DFT results

clean Ru(0001) surface, reaction HfCp(NMe2)3 → Hf(C5H5)(NMe2)2* + NMe2* (HfCp(NMe2)3 = (cyclopentadienyl)tris(dimethylamido)hafnium) at a full inhibitor layer of iodoethane (bound by EtI → C2H4* + I* + ½ H2; 2.5 per nm²), at a gas pressure of 10 Pa, in a 1.57 nm² simulation cell by transition-state theory on rev-vdW-DF2//r2SCAN+rVV10 (remark: not checked against measurements; from a constrained structure, not a true saddle; the inhibitors move aside, over an unknown barrier; with estimated vibrations) → log10 of the first-order rate constant for reaction of the adsorbed species, in s⁻¹, at 250 °C -16.3
bare W(110), reaction [C2H5S]* + HfCl4 → Cl* + [C2H5S]HfCl3 at a full inhibitor layer of ethanethiol (bound by EtSH → C2H5S* + ½ H2; 6.1 per nm²), 1.48 nm² cell, gas at 10 Pa by transition-state theory on optB88-vdW//r2SCAN+rVV10 (remark: not checked against measurements; from a constrained structure, not a true saddle; the top may be a constrained point on the way into the layer; with estimated vibrations) → log10 of the first-order rate constant for reaction of the adsorbed species, in s⁻¹, at 250 °C -9.3
amorphous HfO2 with 6.7 OH per nm², reaction [C4H9O3P]H* + HfCl4 → [C4H9O3P]HfCl3* + HCl at a full inhibitor layer of butylphosphonic acid (bound by BuPO3H2 + OH* → PC4H10O3* + H2O; 3.3 per nm²), less one molecule per cell,, 1.19 nm² cell, gas at 10 Pa by transition-state theory on optB88-vdW//r2SCAN+rVV10 (remark: not checked against measurements; one patch of a glass that a learned potential made; the reference layer relaxed to a lower form; with estimated vibrations) → log10 of the first-order rate constant for reaction of the adsorbed species, in s⁻¹, at 250 °C 4.2
amorphous Al₂O₃ with 7.2×10¹⁴ OH/cm², reaction Mo(cht)(CO)3 → Mo(cht)(CO)2* + CO (Mo(cht)(CO)3 = tricarbonyl(cycloheptatriene)molybdenum) at a full inhibitor layer of acetic acid (bound by AcOH + OH* → C2H3O2* + H2O; 5.4 per nm²), less one molecule per cell,, at a gas pressure of 10 Pa, in a 1.11 nm² simulation cell by transition-state theory on ωB97M-V//r2SCAN+rVV10 (remark: not checked against measurements; a spectator ligand has slipped on or left its metal; one patch of a glass that a learned potential made; the reference layer relaxed to a lower form; the slab has a lower form; with estimated vibrations) → log10 of the first-order rate constant for reaction of the adsorbed species, in s⁻¹, at 250 °C -11.3